Calculated properties

CdSn2Se2Te [Imm2] | MACE-MPA-0 (machine-learned potential) (remark: without LO-TO splitting) | highest zone-center phonon frequency: 128 cm-1
tetragonal Mg3Zr2O7 [I4/mmm, #139] | MACE-MPA-0 (machine-learned potential) (remark: without LO-TO splitting) | highest zone-center phonon frequency: 842 cm-1